Simulation summary

We ran HSE06 hybrid DFT on Ca substituting for Cr (12-fold site) in Cr23C6 in Fm-3m (1 in 23) and found that its DOS within ~0.4 eV of E_F is 0.465 states/eV per atom.

When a neutral vacant N site (site 4 of 7) in YSc₃Al₃N₇ in Cm, #8 (42-atom cell) is calculated with HSE06 hybrid DFT, the calculated largest energy gap near the Fermi level is 0.681 eV and the calculated gap between the highest occupied and lowest unoccupied levels is 0.000 eV.

We ran HSE06 hybrid DFT on a neutral He interstitial in CsLiZrF6 in P312 (27-atom cell, from the pure elements) (remark: doubtful: it includes the strain energy of another functional's geometry) and found that its defect formation energy is 0.08 eV.

When the CaAg₂TeSe₄ (1 1 0) surface in Imma, #74 (8.5 Å film) is calculated with r2SCAN meta-GGA, the IP is 4.89 eV.